One impact of a neutral 75 eV Ar atom on clean (100) surface of silicon with buckled dimers in a p(2×2) arrangement (impacting along the normal, in-plane distances 1.79 Å from the uppermost Si and 0.84 Å from an Si 1.4 Å below the top, at 0 K, when the force on the projectile peaks) was studied in r2SCAN meta-GGA (remark: not checked against measurements; one trajectory, not a mean), where its potential energy with respect to the substrate at rest and the projectile at infinite separation equals 21.35 eV.